(010)-oriented Tl5BiSe4 surface (space group C2/m, No. 12), 6.4 Å film by hybrid DFT (HSE06) -> computed bandgap 0.17 eV
Mg2RhAu (space group Fm-3m), (110) surface, 6.7 Å film by r²SCAN+SOC -> surface energy 1.27 J/m2